Task: estimate the DFT (r2SCAN) result for Ba2TiSnS6 (space group P4mm) (-0.8% biaxial strain in the (001) plane).
Answer: mean atomic volume 26 Å^3/atom

Task: estimate the r²SCAN+rVV10 result for Tl2MgFCl3 (space group Immm) (remark: doubtful: it includes the strain energy of another functional's geometry).
Answer: E_f -2.0 eV per atom

Task: estimate the DFT (PBEsol) result for W3Ti2Si2C7 (space group R3m) (+2% uniaxial strain along [0001]).
Answer: density of states within about 0.4 eV of the Fermi energy 0.410 states/eV per atom, strain energy per atom 4.064 meV atom⁻¹ and uniaxial stress (tension positive) 5.217 GPa

Q: What does PET-MAD-S 1.6 (machine-learned potential) give for Zn3Mg3Se5Te (space group C2/m)?
A: The E_f is -0.9 eV per atom.

Task: estimate the WC result for Sr2HfTiSe6 (space group P4mm) (pressure: 0.5 GPa).
Answer: density of states within about 0.2 eV of the Fermi energy 0.190 states/eV per atom

Task: estimate the MACE-MPA-0+D3(BJ) (machine-learned potential) result for SnTeS4 (space group P2/m).
Answer: mean atomic volume 24 Å^3/atom

Q: What does DFT (r2SCAN) give for IrCo6Pt5 (space group Cmmm)?
A: The density of states within about 0.4 eV of the Fermi energy is 0.836 states/eV per atom, the spin polarization near the Fermi level is -57.42 % and the largest local spin magnetic moment μ_spin is 2.191 μB.

Task: estimate the DFT (PBEsol) result for Co5Al6 (space group Immm).
Answer: density of states within about 0.4 eV of the Fermi energy 0.461 states/eV per atom, polycrystalline shear modulus in the Voigt-Reuss-Hill approximation 107.5 GPa, polycrystalline Young's modulus (Hill) 266.6 GPa, isotropic Poisson ratio (VRH) 0.240, polycrystalline P-wave velocity 7.429 km s⁻¹ and polycrystalline transverse sound velocity 4.345 km s⁻¹

Task: estimate the rev-vdW-DF2 result for ZrMo2O8 (space group P-3m1) (+1% uniaxial strain parallel to [11-20]) (remark: doubtful: the cells may differ in a second way, such as a distortion that only some of them made, so their differences needn't come from the stated change).
Answer: orientationally averaged effective hole mass (harmonic average) 3.073 m₀ and uniaxial stress (tension positive) -0.425 GPa

Q: What does PET-OMAD-S (machine-learned potential) give for Cu3In2Sb (space group Amm2)?
A: The E_f is 0.1 eV per atom.

Task: estimate the DFT (PBEsol) result for V8Ga4BC3 (space group R3m) ((0001) in-plane biaxial strain of -0.8%).
Answer: density of states within about 0.4 eV of the Fermi energy 0.506 states/eV per atom, strain energy per atom 1.798 meV atom⁻¹ and half-trace of the in-plane stress tensor (compression negative) -2.841 GPa

Q: What does DFT (r2SCAN) give for RuNi2Cu2Al5 (space group P4mm)?
A: The density is 6.359 g cm⁻³, the mean nearest-neighbor separation is 2.520 Å, the lattice parameter a is 2.981 Å, the unit-cell parameter c is 14.12 Å and the average of the 8 shortest interatomic distances from the Ru site is 2.530 Å.